Calculated properties

With DFT-PBEsol, we obtain for RbSbCl3F (P1) a G_Hill of 3.49 GPa, a Hill-averaged Young's modulus of 9.47 GPa, a Poisson's ratio (Voigt–Reuss–Hill average) of 0.357, a longitudinal wave velocity of the polycrystalline aggregate of 2.279 km/s and an isotropic aggregate V_S of 1.075 km/s. Calculations on Al1 Ga1 Pt1 Ru1 (F-43m, No. 216) with MACE-MPA-0 (machine-learned potential) yield a G_Hill of 60.69 GPa, a Hill-averaged Young's modulus of 167.0 GPa, an elastic constant C11 of 271.0 GPa, an elastic constant C12 of 199.9 GPa, an elastic constant C44 of 86.84 GPa and a Poisson's ratio (Voigt–Reuss–Hill average) of 0.376. Calculations on Ga1 La1 Se2 (Pm, No. 6) with MACE-MPA-0 (machine-learned potential) yield a G_Hill of 30.30 GPa, a Hill-averaged Young's modulus of 76.69 GPa, a Poisson's ratio (Voigt–Reuss–Hill average) of 0.265, a longitudinal wave velocity of the polycrystalline aggregate of 3.971 km/s, an isotropic aggregate V_S of 2.245 km/s and an elastic Debye temperature θ_D of 253.2 K. Calculations on Be2 Se3 Te1 Zn2 (C2, No. 5) with PET-MAD-S 1.6 (machine-learned potential) yield a G_Hill of 38.29 GPa, a Hill-averaged Young's modulus of 95.39 GPa, an ω_max(Γ) of the simulation cell of 497.6 cm⁻¹, a ΔE_mix vs. I-42d BeZnTe2 and I-42d BeZnSe2 of 20.46 meV per atom, a Poisson's ratio (Voigt–Reuss–Hill average) of 0.246 and a longitudinal wave velocity of the polycrystalline aggregate of 4.740 km/s.